First-principles data

r²SCAN+rVV10 predicts that a bilayer of boron phosphide on WSSe (S-W-Se from the bottom) with its upper layer shifted 7/12 of the cell's long diagonal from AbA Ac stacking (sites lettered from the bottom, anions in capitals, strained to a common lattice, AbA Ba is at 1/3) (remark: not checked against measurements) has a relative stacking energy (reference: AbA Ba) of -13.68 meV per unit cell, a perpendicular distance between facing atomic planes of neighbouring layers of 3.545 angstrom and a potential step (top vacuum minus bottom vacuum) of 830.7 mV.

PBEsol on r²SCAN geometries predicts that an extra Be atom in amorphous Ru50Zr50 (relaxed from the largest voids, mean over sites) (remark: the same calculation in r2SCAN missed its lab check; a learned potential made the glass; some hops end in hardly any well; single hops understate the barrier to diffusion) has a migration barrier of the lowest-energy single hop, relative to its starting site of 1.15 eV.

harmonic transition-state theory on optB88-vdW//rev-vdW-DF2 gives H₂* → 2 H* on Cl-precovered Ir(111) (7.8 Cl/nm²) (1.03 nm² cell) (remark: the same calculation in rev-vdW-DF2 missed its lab check on clean surfaces' barriers; the search may have missed a lower arrangement of the layer; no saddle was found on the path) a lg(k_fwd/s⁻¹) at 200 °C of 11.4, a lg(k_fwd/s⁻¹) at 300 °C of 11.8, a lg(k_fwd/s⁻¹) at 400 °C of 12.0, a log10 of the reverse reaction rate per site in s⁻¹ at unit coverages and 300 °C of 10.4 and a log10 of the probability of reaction per impinging gas molecule at 300 °C, provided the layer does not block it of -2.5.

r2SCAN meta-GGA predicts that polar orthorhombic (Pca21) ZrO₂ with Lu on 6.25% of the cation sites and compensating vacancies on 1.56% of the O sites ((001) film at -2% biaxial strain, one quasi-random Zr30Lu2O63 cell, uniform polarization reversal with oxygen crossing the cation planes, through Pbcm) (remark: the same calculation in r2SCAN+rVV10 missed its lab check; real films switch at far lower fields) has an intrinsic coercive field for forward switching, from the steepest slope of the energy path of 18.2 MV/cm and an E_c,int from the path's maximum slope, backward direction of 16.9 MV/cm.

HSE06 on r²SCAN geometries gives β-Ga2O3 (C2/m) with Ta on 4.17% of the Ga sites (1.6×10²¹ cm⁻³) (periodic array of neutral dopants, site beside 6 O, at the undoped r2SCAN lattice, site symmetry m, no spin-orbit coupling) (remark: not checked against measurements) a mean energy of the majority-spin Ta d level in the conduction band relative to the VBM of 6.01 eV, a lower edge of the majority-spin Ta d band in the conduction band relative to the VBM of 5.94 eV, a maximum energy of the majority-spin Ta d-like conduction-band resonance above E_VBM of 6.09 eV, a majority-spin CB Ta d level occupation of 0.0 % and a localisation on the Ta atom of the majority-spin Ta d band in the conduction band of 73 %.

ωB97X-D3(BJ) gives the transition state for the gas-phase protolysis reaction TiBr₃I + HI → TiBr₂I₂ + HBr (singlet path) a distance between the Ti and Br atoms of the bond being broken of 2.57 angstrom, a breaking-bond Ti-Br MBO of 0.73, a distance between the H and I atoms of the bond being broken of 1.82 angstrom, a breaking-bond H-I MBO of 0.54, a Ti···I separation in the nascent bond of 2.80 angstrom and a MBO of the forming Ti–I bond of 0.71.

rev-vdW-DF2 on r²SCAN+rVV10 geometries predicts that the reaction Si-N + HBr → Si-Br + H-N of one molecule with one Si-N bond in amorphous SiOCN with 11% H (modelled as Si40O40N18C10H14) (at one 1.75 Å bond picked for a low transition state and for a low product, with the attacked Si bonded to 2 O and 2 N, and the leaving N to 3 Si at angles of 125° and 126° to the bond) (remark: not checked against measurements; the glass is a bond-switching model) has a pre-reaction complex (PRC) formation energy from the free gas molecule and the empty glass host of -0.59 eV.

rev-vdW-DF2 predicts that Hf(NH₂)Cl(ad) → Hf(HCl)(NH)(ad) on HfN(100) (Hf/N-terminated) has a N–H distance in the transition state, breaking bond of 2.75 angstrom, a Cl-H bond length in the transition state (forming bond) of 1.33 angstrom, a rigid-slab imaginary frequency at the first-order saddle point, given as a positive number of 124 cm⁻¹, a Q_ads^TS (Bader, net) of -0.34 e and a ZPVE correction to the forward barrier height of -0.19 eV.

r²SCAN+rVV10 predicts that the reaction Si-O + HCl → Si-Cl + H-O of one molecule with one Si-O bond in borosilicate glass with four B to 15 Si (modelled as Si30B8O72) (at one 1.61 Å bond picked as typical, with the attacked Si bonded to 4 O, and the leaving O to 2 Si at an angle of 144° to the bond, in the product) (remark: the glass is a bond-switching model) has a distance of the departing oxygen atom from the attacked silicon atom of 2.63 angstrom, a Si···Cl separation of the attacked centre and the guest molecule's Cl of 2.02 angstrom, a d(Cl_molecule–H_transferred) of 3.26 angstrom and a leaving O–transferred H separation of 0.97 angstrom.

r²SCAN ΔSCF gives a Pt-on-Ga substitution (Pt_Ga) in CuAu-I ordered In₀.₅Ga₀.₅As (P-4m2, No. 115) (In and Ga in alternate (001) planes (the real alloy is mostly random), charge -1, atom: In with 4 As at 2.63 to 2.65 Å, 4.1 Å from the defect) (remark: such values missed their lab check, which had only other elements; one k-point can split like atoms by about 0.3 eV) a change in indium 3d binding energy from its perfect-crystal value of -0.29 eV, an initial-state component of the indium 3d XPS chemical shift, referenced to the defect-free host of -0.25 eV and a final-state term of the In 3d CLS (referenced to the defect-free bulk) of -0.04 eV.

r2SCAN meta-GGA predicts that the Sc-Sc pair (Sc_Hf–Sc_Hf) in m-HfO₂ (charge 0) (remark: such values missed their lab check) has an O 1s BE shift vs. defect-free bulk in the initial-state approximation (single atom 3.0 Å from the defect centre, higher-valued of 2 environments at this distance) of -0.05 eV, an initial-state O 1s BE shift vs. pristine bulk (one atom, 3.1 Å from defect center) of 2.77 eV, an initial-state O 1s BE shift vs. pristine bulk (one atom, 3.2 Å from defect center) of -0.16 eV, an initial-state O 1s BE shift vs. pristine bulk (one atom, 3.8 Å from defect center) of -0.09 eV, an initial-state O 1s BE shift vs. pristine bulk (one atom, 3.9 Å from defect center) of 0.00 eV and an initial-state O 1s BE shift vs. pristine bulk (one atom, 5.4 Å from defect center) of 0.20 eV.

r2SCAN meta-GGA predicts that an O atom (of a hydroxyl; neighbours Zn at 1.94 Å (which has 4 O), Zn at 2.08 Å (4 O), Zn at 2.20 Å (4 O); H at 0.968 Å; 0.97 Å from the defect) at interstitial H (charge +1; as a hydroxyl; nearest metals Zn at 2.3 Å, Zn at 2.4 Å, Zn at 2.4 Å, Zn at 2.6 Å and Ga at 3.6 Å) in amorphous Ga-Zn-O with Ga:Zn = 1:1 (remark: such values missed their lab check; a learned potential made the glass) has a ¹⁷O quadrupole coupling C_Q (eQV_zz/h) of -5.97 MHz and an asymmetry parameter of the nuclear quadrupole interaction of 0.55.

r2SCAN meta-GGA gives an O atom (bonded to 2 Ga and 1 Zn; 2.79 Å from the defect) at an O vacancy holding two H (charge 0; as two H on metals; the missing O was bonded to 3 Ga; nearest metals Ga at 1.8 Å, Ga at 2.1 Å, Ga at 2.2 Å, Zn at 3.4 Å and Ga at 3.5 Å) in amorphous Ga-Zn-O with Ga:Zn = 2:1 (remark: such values missed their lab check; a learned potential made the glass) a ¹⁷O quadrupole coupling C_Q (eQV_zz/h) of 4.24 MHz and an asymmetry parameter of the nuclear quadrupole interaction of 0.40.

HSE06 hybrid DFT predicts that Ca on Al's site next to a vacancy of Al in wurtzite AlN (P63mc) (net spin 0 μB at charge 0 and 1 μB at charge -1) (remark: a lower electronic state was found; such energies were too low in their lab check) has a vertical emission energy for radiative electron capture at charge state 0 of 2.38 eV, an E_abs for electron photoemission to the conduction band from q = -1 (vertical) of 4.63 eV, a vertical emission energy for radiative hole capture at charge state -1 of 0.96 eV and a vertical valence-band-to-defect transition energy, initial charge 0 of 3.21 eV.

transition-state theory with Eckart tunneling on ωB97M-V//ωB97X-D3(BJ) predicts that the gas-phase ligand exchange Pt(acac)2 + SiH2I2 → Pt(acac)I + SiH2IOC(CH3)(CHC(CH3)(O)) (acac: acetylacetonate) (remark: not checked against measurements; a lower saddle may exist; the pair may be trapped as a complex) has a log10 k_HPL at 100 °C (k in cm³/molecule/s) of -30.1, a log10 k_HPL at 200 °C (k in cm³/molecule/s) of -27.0, a log10 k_HPL at 300 °C (k in cm³/molecule/s) of -24.9 and a log10 k_HPL at 400 °C (k in cm³/molecule/s) of -23.4.

r2SCAN meta-GGA predicts that the Sn-C pair (Sn_C–Cᵢ) in cubic diamond (C) (charge -2, Cs symmetry, atom: the defect's C, with 3 C and 1 Sn as neighbours) (remark: the defect has a further local mode, which wasn't calculated) has an Einstein frequency along the stiffest axis (all other atoms fixed) of 1533 cm⁻¹, a second-highest vibrational wavenumber from the single-atom partial Hessian (all other atoms frozen) of 1351 cm⁻¹ and an Einstein-oscillator wavenumber ν̃_E for one atom vibrating along its axis of smallest force constant in an otherwise rigid lattice of 430 cm⁻¹.